First-principles data

[DFT-HSE06] palladium uranium sulfide (Pd₂US₄) in I4₁/a, (101) face, terminated by S over S and US, from the bulk band edges: conduction band minimum below the vacuum level = 5.11 eV
[DFT-HSE06] MgSb2O6 in P42/mnm, (100) surface, ending in 3 O over MgSb2, from the bulk band edges: valence band maximum below the vacuum level = 9.52 eV
[r2SCAN+rVV10] sodium rhodium bromide (NaRhBr₄) in C2/m: calculated 1L band gap = 0.98 eV, calculated monolayer direct band gap = 1.50 eV
[DFT-HSE06] calcium lanthanum silver telluride (CaLaAgTe₃) in P2₁/m, zirconium atom occupying a lanthanum lattice site: transition level ε(0/+) measured from the VBM = 1.03 eV, donor ionization energy (0/+) = 0.23 eV